At the LAK on r2SCAN geometries level, interstitial H (charge 0; with a neutral H atom or a hole on O) in amorphous InGaZnO4 of low density (4.75 g/cm³) (remark: not checked against measurements; a learned potential made the glass; such forms are almost never the stable ones; some sites aren't minima in HSE06; most sites ionize in HSE06) shows a SD of the complete ESR hyperfine pattern from In, Ga and H (7-site average) of 31.1 mT, a lowest root-mean-square width of the overall ESR hyperfine envelope from In, Ga and H nuclei among 7 sites of 14.3 mT, a total In, Ga and H hyperfine broadening of the ESR signal (1σ), highest of 7 sites of 93.4 mT and a site-to-site variability (1σ) of the overall EPR envelope width, taken as a standard deviation, from In, Ga and H hyperfine structure (7 sites) of 28.4 mT.
At the r2SCAN level, interstitial H (charge 0; as H on metal; nearest metals In at 2.2 Å, Ga at 2.7 Å, Ga at 2.9 Å, Zn at 3.0 Å and Zn at 3.0 Å) in amorphous InGaZnO_x (In/Ga/Zn molar ratio 1/3/2) (remark: not checked against measurements; a learned potential made the glass; this form is never the stable one in HSE06) shows an In, Ga and H hyperfine-induced ESR width (SD of the full spectrum about its centre) of 43.1 mT, a square root of the second central moment of the full EPR spectrum due to In, Ga and H hyperfine interactions without the nucleus contributing most of 22.1 mT and a fractional spin participation ratio in a supercell of approximately 170 atoms of 0.021.